Crystal, Symmetry, Method, Result
LuSeBr, No. 59, r2SCAN+rVV10, CBM effective mass 0.74 mₑ
Sr2Zn5Al3, P-4m2, r²SCAN, elastic stiffness C11 105 GPa; elastic stiffness C12 18.3 GPa; elastic stiffness C13 45.4 GPa; elastic stiffness C33 83.2 GPa; elastic stiffness C44 33.0 GPa; elastic stiffness C66 25.2 GPa
Sc6P5Cl, C2/m, r²SCAN, ω_p 3.72 eV; root-mean-square Fermi velocity 5.76 ×10⁵ m/s; λ × ρ_0 21.0 ×10⁻¹⁶ Ω m²; minimum plasma energy ħω_p 3.50 eV; largest principal plasma frequency 3.88 eV; ρ × λ (best axis) 19.1 ×10⁻¹⁶ Ω m²
Ba2W3O10, C2/m, r2SCAN+U, largest sphere-integrated spin magnetisation 0.40 μB
Na₃LaPu₂Te₆, No. 12, r2SCAN+rVV10, average Bader charge of Na 0.86 e; average Bader charge of La 1.74 e; average Bader charge of Pu 1.62 e; average Bader charge of Te -1.26 e
CuScS2, P3m1, r²SCAN, electron DOS effective mass 2.2 mₑ; effective density of states at the conduction band edge at 300 K 8.3e+19 cm^-3; ΔE to next CB 1.48 eV; hole effective mass m_h* 0.81 mₑ; hole DOS mass m_dh 1.3 mₑ; 300 K effective density of valence-band states N_V 3.9e+19 cm^-3
CaNiCu₂, No. 166, r²SCAN, first-neighbor distance r(Ni–Cu) 2.43 Å; first-neighbor distance r(Ca–Ni) 2.92 Å; first-neighbor distance r(Ca–Cu) 2.94 Å
Mn₅FeCo₄, No. 123, r²SCAN, average Bader volume of Mn 10.9 Å3; average Bader volume of Fe 13.1 Å3; average Bader volume of Co 12.7 Å3
BaMgAg, No. 62, r²SCAN, interband imaginary permittivity ε″ at 3 eV 6.4; interband imaginary permittivity ε″ at 5 eV 2.9
GaNpO, No. 59, r²SCAN, mean atomic volume 17.7 Å^3/atom
Co₃NiSi₈, No. 221, r²SCAN, ω_p 6.04 eV; root-mean-square Fermi velocity 8.60 ×10⁵ m/s; λ × ρ_0 12.1 ×10⁻¹⁶ Ω m²
Sc₆Ru₅Ag, No. 71, r²SCAN, elastic stiffness C44 47.3 GPa; elastic stiffness C55 79.5 GPa; elastic stiffness C66 46.7 GPa